{"formula": "Mo3WO12", "sg": "Pm, No. 6", "case": "under biaxial strain of +1.2% in the (001) plane", "xc": "rVV10", "longest Mo bond length in the first coordination shell [angstrom]": 2.213, "strain perpendicular to the (001) plane [%]": -1.746}
{"formula": "MoNb", "sg": "Cmm2, No. 35", "case": "under biaxial strain of -0.5% in the (001) plane", "xc": "r²SCAN", "longest Mo bond length in the first coordination shell [angstrom]": 3.224, "strain perpendicular to the (001) plane [%]": 0.534}
{"formula": "Mo3WS8", "sg": "Pmm2, No. 25", "case": "under biaxial strain of +0.8% in the (001) plane", "xc": "PBE+D3(BJ)", "longest Mo bond length in the first coordination shell [angstrom]": 2.406, "strain perpendicular to the (001) plane [%]": -0.219}
{"formula": "MoWO4", "sg": "Cm, No. 8", "case": "under 2 GPa", "xc": "PBE+D3(BJ)", "longest Mo bond length in the first coordination shell [angstrom]": 2.056, "relative volume change [%]": -3.077}
{"formula": "MoHfO5", "sg": "Pm, No. 6", "case": "-3% strain applied along the [100] axis", "xc": "PBE", "longest Mo bond length in the first coordination shell [angstrom]": 2.105, "mean lateral strain ε_lat [%]": 0.898}
{"formula": "Mo2Ta", "sg": "Fmmm, No. 69", "case": "under biaxial strain of +1.5% in the (001) plane", "xc": "PBE", "longest Mo bond length in the first coordination shell [angstrom]": 3.253, "strain perpendicular to the (001) plane [%]": -1.399}
{"formula": "MoW", "sg": "Cmmm, No. 65", "case": "under biaxial strain of -3% in the (001) plane", "xc": "PBEsol", "longest Mo bond length in the first coordination shell [angstrom]": 2.742, "strain perpendicular to the (001) plane [%]": 2.561}
{"formula": "WMoO6", "sg": "Amm2, No. 38", "case": "under biaxial strain of +1.6% in the (001) plane", "xc": "PBEsol", "longest Mo bond length in the first coordination shell [angstrom]": 1.908, "strain perpendicular to the (001) plane [%]": -1.485}
{"formula": "Mo3WN4", "sg": "Imm2, No. 44", "case": "-2.4% strain applied along the [001] axis", "xc": "LDA", "longest Mo bond length in the first coordination shell [angstrom]": 2.184, "mean lateral strain ε_lat [%]": 0.580}
{"formula": "W3Mo2", "sg": "Fmmm", "xc": "PBEsol", "longest Mo bond length in the first coordination shell [angstrom]": 2.726}
{"formula": "Mo3TiS4Se4", "sg": "Pmm2, No. 25", "xc": "r2SCAN+rVV10", "longest Mo bond length in the first coordination shell [angstrom]": 2.530}
{"formula": "SiMo4Ge7", "sg": "Pm, No. 6", "case": "under biaxial strain of +4.5% in the (001) plane", "xc": "r²SCAN", "longest Mo bond length in the first coordination shell [angstrom]": 2.832, "strain perpendicular to the (001) plane [%]": -2.036}
{"formula": "Nb2W2Mo", "sg": "C2/m", "case": "-3% biaxial strain in the (001) plane", "xc": "LDA", "longest Mo bond length in the first coordination shell [angstrom]": 2.858, "strain perpendicular to the (001) plane [%]": 3.868}
{"formula": "Mo3W4", "sg": "Fmmm, No. 69", "case": "under biaxial strain of -0.5% in the (001) plane", "xc": "PBEsol", "longest Mo bond length in the first coordination shell [angstrom]": 2.725, "strain perpendicular to the (001) plane [%]": 0.427}
{"formula": "MoReO6", "sg": "Pmm2, No. 25", "xc": "PBEsol", "longest Mo bond length in the first coordination shell [angstrom]": 2.034}
{"formula": "MoWN2", "sg": "Imm2, No. 44", "case": "-1% strain applied along the [100] axis", "xc": "r²SCAN", "longest Mo bond length in the first coordination shell [angstrom]": 2.205, "mean lateral strain ε_lat [%]": 0.229}
{"formula": "MoWSi4", "sg": "C2/m, No. 12", "case": "-3% strain applied along the [001] axis", "xc": "PBEsol", "longest Mo bond length in the first coordination shell [angstrom]": 2.629, "mean lateral strain ε_lat [%]": 0.624}
{"formula": "NbMoAl4", "sg": "F222", "case": "at 10 GPa", "xc": "PBE", "longest Mo bond length in the first coordination shell [angstrom]": 2.818, "relative volume change [%]": -6.504}
{"formula": "Mo4Ta3Ti", "sg": "Cmm2, No. 35", "case": "under biaxial strain of +0.5% in the (010) plane", "xc": "r²SCAN", "longest Mo bond length in the first coordination shell [angstrom]": 3.235, "strain perpendicular to the (010) plane [%]": -0.613}
{"formula": "Mo2W3C5", "sg": "Cm, No. 8", "case": "under biaxial strain of +1.5% in the (100) plane", "xc": "PBEsol", "longest Mo bond length in the first coordination shell [angstrom]": 2.227, "strain perpendicular to the (100) plane [%]": -0.840}
{"formula": "TaMoAs3", "sg": "C2/m, No. 12", "case": "+1% strain applied along the [100] axis", "xc": "PBE", "longest Mo bond length in the first coordination shell [angstrom]": 2.625, "mean lateral strain ε_lat [%]": -0.298}
{"formula": "MoTaV2O8", "sg": "Cmmm, No. 65", "xc": "PBE", "longest Mo bond length in the first coordination shell [angstrom]": 2.026}
{"formula": "CrMo2NbN4", "sg": "P2/m, No. 10", "case": "+1.5% strain applied along the [100] axis", "xc": "PBEsol", "longest Mo bond length in the first coordination shell [angstrom]": 2.209, "mean lateral strain ε_lat [%]": -0.369}
{"formula": "Mo3ReS8", "sg": "Imm2", "case": "+2% biaxial strain in the (010) plane", "xc": "r2SCAN+D3(BJ)", "longest Mo bond length in the first coordination shell [angstrom]": 2.447, "strain perpendicular to the (010) plane [%]": -0.949}
{"formula": "MoReP2Cl2", "sg": "Cm", "case": "-4.5% biaxial strain in the (100) plane", "xc": "PBE+D3(BJ)", "longest Mo bond length in the first coordination shell [angstrom]": 2.482, "strain perpendicular to the (100) plane [%]": 3.431}
{"formula": "MoWGe2Si2", "sg": "C2/m, No. 12", "case": "under biaxial strain of +0.75% in the (010) plane", "xc": "PBEsol", "longest Mo bond length in the first coordination shell [angstrom]": 2.701, "strain perpendicular to the (010) plane [%]": -0.402}
{"formula": "CrMo7N8", "sg": "Pmm2, No. 25", "xc": "PBEsol", "longest Mo bond length in the first coordination shell [angstrom]": 2.209}
{"formula": "MnMoO4", "sg": "Cmmm", "case": "+0.5% biaxial strain in the (010) plane", "xc": "LDA", "longest Mo bond length in the first coordination shell [angstrom]": 1.980, "strain perpendicular to the (010) plane [%]": -0.196}
{"formula": "PtMoTi2Si4", "sg": "Pm, No. 6", "case": "under biaxial strain of +1% in the (001) plane", "xc": "r²SCAN", "longest Mo bond length in the first coordination shell [angstrom]": 2.769, "strain perpendicular to the (001) plane [%]": -1.434}
{"formula": "Ru5Mo3", "sg": "Pmm2, No. 25", "case": "under biaxial strain of -3% in the (001) plane", "xc": "r²SCAN", "longest Mo bond length in the first coordination shell [angstrom]": 2.807, "strain perpendicular to the (001) plane [%]": 2.871}
{"formula": "WMoTe4", "sg": "C2/m", "case": "-1.6% uniaxial strain along [001]", "xc": "rev-vdW-DF2", "longest Mo bond length in the first coordination shell [angstrom]": 2.732, "mean lateral strain ε_lat [%]": 0.326}
{"formula": "Mo4WS10", "sg": "Cm, No. 8", "case": "under biaxial strain of +2% in the (100) plane", "xc": "PBE+D3(BJ)", "longest Mo bond length in the first coordination shell [angstrom]": 2.416, "strain perpendicular to the (100) plane [%]": -0.862}